Simulation summary

Calculations on an M-phase (P21/c) ZrO2 (111) film with 5 layers of metal ions and vacuum on both sides (with 5 H2O taken up on each face per 49 Å² cell) with one-shot HSE06 on r2SCAN+rVV10 orbitals and geometries (remark: not checked against measurements) yield an E_form from bulk monoclinic P21/c and free molecular H2O at 0 K of -89.4 meV per cation.